Simulation summary

crystal	case	method	effective coordination number of Mg	mean bond length of Mg [Å]	effective coordination number of Zr	mean bond length of Zr [Å]	effective coordination number of O	mean bond length of O [Å]
ZrO$_{2}$ (polar orthorhombic Pca2₁) doped with Mg on 3.12% of the cation sublattice and charge-balanced by vacancies on 1.56% of O sites	Zr$_{31}$MgO$_{63}$ SQS supercell, one configuration, matched to the polar phase's (001) plane at +3% biaxial strain, own lowest-energy orientation	r2SCAN+rVV10	5.0	2.089	6.4	2.150	3.3	2.149